According to r²SCAN, scandium impurity at the Σ5 (210)[001] symmetric tilt boundary in fcc rhodium (substitutional at Rh site, 1.24 solute atoms/nm²) has a minimum Sc-Rh internuclear distance of 2.82 Å, a Bader charge on the scandium solute of 1.63 e and an increase in normal expansion over the pure, solute-free grain boundary of 0.05 Å.